First-principles data

Calculations on Li2ZnSnTe4 (space group I-42m) with HSE06+D3 yield a net spin moment of 0.00 Bohr magnetons per atom.
With r²SCAN, we obtain for trigonal Na4Ti5O12 a net spin moment of 0.00 Bohr magnetons per atom.
Calculations on AlHf4N3 (space group No. 194) with r²SCAN yield a net spin moment of 0.00 Bohr magnetons per atom.
Calculations on GaTi15O32 (space group No. 115) with GGA-PBEsol yield a net spin moment of 0.00 Bohr magnetons per atom.
Calculations on CoSn2 (space group No. 140) with r2SCAN+rVV10 yield a net spin moment of 0.00 Bohr magnetons per atom.
With r²SCAN, we obtain for Pd2CuSn (space group Pmma) a net spin moment of 0.00 Bohr magnetons per atom.
With HSE06+D3, we obtain for BaPb7Ti12O32 (space group Cm) a net spin moment of 0.00 Bohr magnetons per atom.
With r²SCAN, we obtain for Ag8Mg3Ga4IrF28 (space group No. 6) a net spin moment of 0.00 Bohr magnetons per atom.
Calculations on Bi4CdSe7 (space group No. 164) with HSE06+D3 yield a net spin moment of 0.00 Bohr magnetons per atom.
Calculations on Bi2SnS4 (space group No. 166) with r²SCAN yield a net spin moment of 0.00 Bohr magnetons per atom.
Calculations on SiTeS (space group P-1) with r2SCAN+rVV10 yield a net spin moment of 0.00 Bohr magnetons per atom.
With r2SCAN+rVV10, we obtain for LiTi3Te6 (space group No. 164) (remark: the magnetic order is undecided) a net spin moment of 0.10 Bohr magnetons per atom.
Calculations on BiAl(BO3)2 (space group No. 5) with HSEsol yield a net spin moment of 0.00 Bohr magnetons per atom.
Calculations on Sc5Ge3N (space group No. 193) with r²SCAN yield a net spin moment of 0.00 Bohr magnetons per atom.
Calculations on Hf2Ni3Si (space group No. 194) with r²SCAN yield a net spin moment of 0.00 Bohr magnetons per atom.
With r²SCAN, we obtain for Ag24Mg7VF48 (space group P-1) a net spin moment of 0.09 Bohr magnetons per atom.